Calculated properties

## non-crystalline HfO2 bearing 6.7 OH nm⁻², then with Br in place of OH at 6.7 nm⁻², recoil ejection of HfBr2 from the surface, kick along the outward normal to the group HfBr2 as a whole, which has 2 Hf-O and 1 Hf-Br bonds to the surface and whose Hf lies 2.07 Å below the highest atom, 1.19 nm² cell at 0 K
r2SCAN molecular dynamics results
remark: not checked against measurements; a learned potential made the glass
estimated outward translational kinetic energy of emitted HfBr3O far from the surface, given a recoil of 11.42 eV: 0.05 eV
estimated outward translational kinetic energy of emitted HfBr2O far from the surface, given a recoil of 16.58 eV: 6.29 eV